Q: What does PBEsol give for lithium tetrabromozincate (space group P-42m)?
A: The mean high-frequency relative permittivity is 3.174, the long-wavelength refractive index n∞ averaged over polarisation directions is 1.781 and the double refraction (ne − no) is 0.004.

Q: What does PBEsol give for BeCuGaSe3 (space group Cm)?
A: The lowest optical-branch frequency at the BZ center (negative for an imaginary mode) is 66.20 cm-1.